Task: estimate the r²SCAN result for a Si dangling bond (backed by two Si and one Ge, a centre of the Pb family) near the interface of SiO2 on Si0.75Ge0.25(001) strained to Si (0.9 Å into the Si0.75Ge0.25 from interface 1) (remark: one site in one model; the same calculation in HSE06 failed its lab check on Si and SiC).
Answer: (0/-1) charge transition level above the VBM of Si0.75Ge0.25 0.33 eV